{"formula": "C14H26CoO6", "sg": "P-1", "xc": "r²SCAN+rVV10 shifted to the HSE06 gap", "absorption threshold for vertical transitions at α = 1 μm⁻¹ [eV]": 4.53, "theoretical absorption threshold measured from the band-gap energy [eV]": 0.68, "absorption threshold for vertical transitions at α = 10 μm⁻¹ [eV]": 4.57, "linear absorption coefficient (direct transitions, 589 nm) [per μm]": 0.00, "limiting efficiency of a 0.5-micrometre-thick solar cell based on the direct absorption spectrum [%]": 0.0}
{"formula": "B2 AuTm", "xc": "DFT-r2SCAN", "G-modulus [GPa]": 38.5, "modulus of elasticity in tension [GPa]": 103, "Poisson ratio": 0.34, "ρ_calc [g cm⁻³]": 13.9, "bulk modulus of elasticity [GPa]": 104, "universal anisotropy factor AU": 0.03}
{"formula": "Ta2MnFe3", "sg": "R-3m", "xc": "DFT-r2SCAN", "elastic tensor component C11 [GPa]": 361, "elastic tensor component C12 [GPa]": 124, "elastic tensor component C13 [GPa]": 98.6, "elastic tensor component C33 [GPa]": 349, "elastic tensor component C44 [GPa]": 108, "elastic tensor component C14 [GPa]": 13.7}
{"formula": "CrB-type NiZr", "xc": "DFT-r2SCAN", "G-modulus [GPa]": 38.9, "modulus of elasticity in tension [GPa]": 107, "Poisson ratio": 0.38, "ρ_calc [g cm⁻³]": 7.52, "bulk modulus of elasticity [GPa]": 147, "universal anisotropy factor AU": 4.9}
{"formula": "PbNpBr6", "sg": "R-3", "xc": "r²SCAN+rVV10", "closest Np–Br contact distance [Å]": 2.76, "closest Pb–Br contact distance [Å]": 3.02}
{"formula": "Fr2Fe3F8", "sg": "C2/m", "xc": "DFT-HSE06", "theoretical Eg^dir [eV]": 3.10, "bandgap calculated with spin–orbit coupling (SOC) [eV]": 2.90}
{"formula": "Cs3Y(PO4)2", "sg": "P21", "xc": "DFT-r2SCAN", "⟨V_Bader⟩(Cs) [Å^3]": 35.1, "⟨V_Bader⟩(Y) [Å^3]": 12.8, "⟨V_Bader⟩(P) [Å^3]": 2.8, "⟨V_Bader⟩(O) [Å^3]": 17.4}
{"formula": "Pd2CaB", "sg": "P6_222", "xc": "DFT-r2SCAN", "⟨V_Bader⟩(Ca) [Å^3]": 12.8, "⟨V_Bader⟩(Pd) [Å^3]": 21.2, "⟨V_Bader⟩(B) [Å^3]": 9.7}
{"formula": "CaBaSe2", "sg": "P4/nmm", "xc": "DFT-HSE06", "theoretical band-gap energy [eV]": 2.69}
{"formula": "Ni5TbGe3", "sg": "Pnma", "xc": "DFT-r2SCAN", "E_f [eV/atom]": -0.53}
{"formula": "Co2RhSe4", "sg": "P-1", "xc": "DFT-r2SCAN", "⟨V_Bader⟩(Co) [Å^3]": 11.4, "⟨V_Bader⟩(Rh) [Å^3]": 15.4, "⟨V_Bader⟩(Se) [Å^3]": 21.1}
{"formula": "C8H12CdN6S4", "sg": "P2_1/c", "xc": "r²SCAN+rVV10", "theoretical Eg^dir [eV]": 4.10}
{"formula": "Ir5RhTa6", "sg": "Immm", "xc": "DFT-r2SCAN", "small-sphere absorption in water over the 400–700 nm range [μm²/μm³]": 8.5, "small-sphere absorption in water over the 700–1350 nm range [μm²/μm³]": 8.4}
{"formula": "NH5AlBP2O9", "sg": "P2_1/c", "xc": "DFT-r2SCAN", "elastic tensor component C11 [GPa]": 138, "elastic tensor component C12 [GPa]": 30.5, "elastic tensor component C13 [GPa]": 42.2, "elastic tensor component C22 [GPa]": 60.3, "elastic tensor component C23 [GPa]": 34.2, "elastic tensor component C33 [GPa]": 166}
{"formula": "Pb2CaO2Cl2", "sg": "C2/m", "xc": "r²SCAN+rVV10", "in-plane electron effective mass [m0]": 0.43, "electron DOS mass mde [m0]": 0.87, "NC (300 K) [cm⁻³]": 2e+19, "CB1–CB2 separation [eV]": 0.43, "effective mass (holes) [m0]": 3.8, "intralayer hole effective mass [m0]": 8.8}
{"formula": "IrDySi3", "sg": "I4mm", "xc": "DFT-r2SCAN", "average interband ε₂ between 800 and 2500 nm": 27}